First-principles data

* 3C-SiC in #216, B-on-C substitution, defect charge -1, conc. 1E20 cm-3, temp. 300 K, relaxation-time approx., w/o free-carrier scattering: PBEsol (partly with r2SCAN force constants) + T-matrix and Boltzmann transport (remark: the same calculation in r2SCAN missed its lab check on dopants that give free carriers; the defect's scattering is probably a little low; the change in the bonds probably reaches beyond the atoms calculated) phonon frequency at 50% cumulative lattice thermal conductivity 4.9 THz, phonon mean free path (MFP) at which cumulative κ reaches 50% of the total 690 nm
* SeF5⁺ + F + 2e⁻ channel in electron ionization of gaseous SeF6: PBE0-D3(BJ)//ωB97X-D3(BJ) (remark: not checked against measurements) 0 K thermochemical threshold energy 14.37 eV
* α-cristobalite SiO2(101) with 4.9 single silanols per nm², C atom (in a molecule with no bond to the surface; bonded to 3 C and Ru; one of 3 alike) of intact adsorbed (2,4-dimethylpentadienyl)(ethylcyclopentadienyl)ruthenium, coverage 0.61 per nm²: r2SCAN ΔSCF on r2SCAN+rVV10 geometries (remark: its lab check passed, but had no case like this) C 1s core ionization energy (relative to the vacuum level of the surface with no adsorbate, calibrated using one experimental peak) 290.42 eV
* first transition state in the aqueous cleavage of the Si-N bond of SiH2(NH2)-NHSiH3 (a cluster model of hydrogen-rich nitride or polysilazane) by OH⁻, 3 further explicit waters, etchant at 1 mol/L, associative path; at this point: Si-O forms and H transfer: B3LYP-D4/C-PCM Si–N distance to the leaving group 1.734 Å, absolute value of the imaginary frequency 207 cm⁻¹, internuclear distance of the nascent Si–O bond 2.307 Å, attack angle relative to the bond to the leaving group 79 degrees